First-principles data

compound, space group, case, theory, remark, work function [eV]
RhPdZnGa, -, "(110) film, about 8 Å thick", SCAN+rVV10, -, 5.0
intermetallic Hf2Au3Cu, P4mm, "(1 1 0)-oriented surface, 7.4 Å film", HSE06, -, 4.5
intermetallic Co2Pd2Ni5, C2/m, "(1 0 0)-oriented surface, 15.4 Å film", HSE06, -, 4.1
intermetallic Sc3NiCu2, Cmmm, "(0 1 0)-oriented surface, 13.4 Å film", r²SCAN+rVV10, -, 3.6
TiTa, Cmmm, "(100) surface, 6.9 Å film", HSE06, "doubtful: the cells may differ in a second way, such as a distortion that only some of them made, so their differences needn't come from the stated change", 4.9
intermetallic RhIn2, -, "slab model of the (10-10) surface, about 13 Å thick, with Ga for the outermost In", vdW-DF-cx, -, 4.6
Ti4MnSe8 (titanium manganese selenide), F-43m, "(0 0 1)-oriented surface, 5.2 Å film", r2SCAN, -, 4.9
WC-type HfS, P-6m2, "(11-20) surface, 10.1 Å film", TASK, -, 2.9
LiInSe2 (lithium indium selenide), R-3m, "(10-10)-oriented surface, 9.0 Å film", r2SCAN, -, 5.5
TaW2SnS8, Cm, "sheet, 1 layer", rVV10, -, 5.9
intermetallic Y2RhSn, P2_1/m, "(1 0 0)-oriented surface, 5.8 Å film", PBEsol, -, 3.9
Zr2ZnAl, -, "(100) film, about 11 Å thick ({110} on the underlying tetragonal axes)", r2SCAN, -, 3.8